DFT results

Compound; Symmetry; System; Theory; Result
SnPtS4; -; 2D form, uniaxial strain εxx = +3%, x ∥ shortest lattice vector; r2SCAN meta-GGA; electron affinity 5.0 eV
Co2Ni2As3P; Pmm2; at 15 GPa; DFT (PBEsol); calculated band gap 0.0 eV